Calculations on BaTiO3/LaAl0.75Lu0.25O3, pseudomorphic on SrTiO3(001) with a dielectric-dependent hybrid with spin–orbit coupling yield a computed band gap E_g of the first layer of 3.203 eV and a computed band gap E_g of the second layer of 6.045 eV.
With r2SCAN+rVV10, we obtain for Pm-3m BaNbO3(111) on R-3m YOF(0001) a minimum interfacial distance of 2.18 Å and an interface dipole potential step ΔV of 1.56 eV.
Calculations on crystalline MoC on amorphous ZrO2 with 4.5 O/nm² between them with DFT-r2SCAN (remark: a learned potential made the glass; this method failed its lab check) yield a WF_eff of 4.220 eV.
With r2SCAN with HSE06 band edges, we obtain for a crystalline Hf3Mo gate electrode on ZrO2, with 7 interfacial O atoms per nm² (remark: a learned potential made the glass; doubtful) a φ_Bp of 4.307 eV.
Calculations on I4/m Nb5Se4(100) on Fd-3m TiW(100) [bcc (100)] with r2SCAN+rVV10 yield an ideal work of separation (W_sep) of 2.09 J/m², a minimum interfacial distance of 2.44 Å and a work function difference (film minus the substrate) of 0.18 eV.
With r2SCAN+rVV10 with HSE06 band edges, we obtain for a film of tetragonal InGaAs2(001) [zincblende (100)] on hexagonal CuScO2(11-20) a valence band offset (film relative to the substrate) of 1.85 eV and a conduction band offset (film relative to the substrate) of -1.25 eV.
With r2SCAN+rVV10, we obtain for the hexagonal Pt2B(10-10)/tetragonal CuGaSe2(103) interface (remark: this method failed a lab check: work of separation) an ideal work of separation (W_sep) of 1.64 J/m².
Calculations on the monoclinic YTaO4(001)/monoclinic Bi2O3(010) interface with r2SCAN+rVV10 yield an ideal work of separation (W_sep) of 0.67 J/m², a minimum interfacial distance of 2.07 Å and an interface dipole potential step ΔV of 1.65 eV.
With r2SCAN+rVV10, we obtain for Ga(010) on C(001) (diamond structure) an interfacial distance of 1.76 Å.
With r2SCAN with HSE06 band edges, we obtain for the 6H-SiC(000-1)–TaRu interface (remark: this method failed its lab check) a φ_Bn of 0.85 eV and a φ_Bp of 2.06 eV.
With r2SCAN+rVV10, we obtain for the C15 ScNi2(100)/trigonal CaSb2O6(10-12) interface a minimum interfacial distance of 1.96 Å and an interface dipole potential step ΔV of -0.88 eV.
With r2SCAN+rVV10, we obtain for the tetragonal BaSe3(100)/zircon-type YVO4(100) interface an ideal work of separation (W_sep) of 0.30 J/m², a minimum interfacial distance of 2.46 Å and an interface dipole potential step ΔV of 0.64 eV.